First-principles data

compound & space group & system & method & remark & result & lab value \\
\hline
rocksalt AgBr & - & - & r2SCAN, of the electrons alone & - & optical refractive index 2.286; birefringence Δn 0.000 & refractive index 2.28 (at 580 nm) \\
Ba$_2$Zn$_2$As$_2$O & P$\bar{6}$m2 & - & G0W0 with spin-orbit coupling & - & theoretical band-gap energy 1.18 eV & - \\
Ac$_2$NiPd & Amm2 & - & isotropic Eliashberg theory in PBEsol & - & isotropic Eliashberg T$_c$ 0.2 K & - \\
NaSnO(PO$_4$) & C2/c & - & LDA & - & magnetic moment per atom 0.00 Bohr magnetons per atom & - \\
NaNbTe2 & R3m & gap: G0W0, wavelength: 1064, thickness: 500 & r2SCAN with independent particles and G0W0's gap, where absorption reaches 1 per μm & by direct transitions alone, 0.35 eV above the indirect gap & optical absorption edge taken at α = 1 μm⁻¹ 1.12 eV & - \\
NaHS & P2$_1$/m & - & the Bethe-Salpeter equation (on r2SCAN's bands) & - & BSE-calculated electron–hole binding energy of the lowest-lying spin-singlet exciton 0.719 eV; energy of the lowest singlet exciton relative to the lowest triplet 685.5 meV & - \\
Ti$_2$Cu$_2$SiP & P4mm & - & r2SCAN & - & Allen-Dynes logarithmic average frequency ω$_{ln}$ calculated with the r2SCAN functional 24.4 meV; r2SCAN-calculated λ × mean-squared phonon energy 208 meV² & - \\
ScZnGa$_2$ & P4/mmm & - & r2SCAN & - & volume per atom 16.5 Å³ per atom & - \\
MgTeO$_4$ & P2/c & - & HSE06 & - & theoretical band-gap energy 3.65 eV & - \\
Pd2PbBi2 & I4/mmm & - & r2SCAN & - & formation energy -0.17 eV atom⁻¹ & - \\
Sr$_2$AgGaI & R3m & - & PBEsol & - & density ρ 5.15 g/cm^3; Fermi-level density of states 0.55 per eV per atom & - \\
HgICl & Pmc2$_1$ & - & r2SCAN+D4 & - & density ρ 5.89 g/cm^3; energy above the convex hull of competing phases 39 meV atom⁻¹ & - \\
Sr$_2$SnO$_4$ & Cmce & - & r2SCAN & - & electron DOS mass 0.40 m_0; m*$_e$ along the lightest axis 0.37 m_0; largest principal value of the conduction-band effective mass tensor 0.51 m_0; splitting between the lowest and next conduction bands at the conduction band minimum 2.34 eV; density of states effective mass of holes m$_{dh}$ 8.88 m_0; minimum eigenvalue of the hole effective-mass tensor 4.24 m_0 & - \\
Ca$_2$IBrF$_2$ & P4mm & - & vdW-DF3-opt2 & - & density ρ 4.15 g/cm^3; energy above the convex hull of competing phases 5 meV atom⁻¹ & - \\
Mg$_2$CdAs$_2$ & P3m1 & - & r2SCAN & - & magnetic moment per atom 0.00 Bohr magnetons per atom & - \\
CeNF & P4/nmm & - & r2SCAN+rVV10 & - & volume per atom 14.5 Å³ per atom & - \\